Q: What does r2SCAN+rVV10 give for a surface W atom (bonded to 10 W, and to O of the adsorbate; 0.1 Å above the adsorbate-free surface's top heavy atom; one of 2 alike) beside intact adsorbed acetylacetone (enol) on clean W(110) surface (at a coverage of 0.88/nm²)?
A: The minimum W–W bond length is 2.72 angstrom, the longest W–W bond is 3.26 angstrom and the substrate–adsorbate bond distance d(W–O) is 2.19 angstrom.